Calculated properties

With r²SCAN+rVV10, we obtain for a free-standing (-111) film of 6 cation layers cut from monoclinic (P21/c) Hf0.5Zr0.5O2 (Hf and Zr in alternate planes, bare, doped with 2 Ga for Hf and 1 O vacancy per 44 Å² cell, dopants in the outermost cation layer) (remark: not checked against measurements) an avg. effective CN of Ga of 3.95, an avg. bond length (Ga) of 1.878 angstrom, an average Bader charge on the gallium atoms of 1.90 e, a shortest Ga–Ga distance of 3.43 angstrom, a shortest Ga–V_O distance of 2.13 angstrom and a mean change of the bond vectors well away from the dopants of 0.00 angstrom.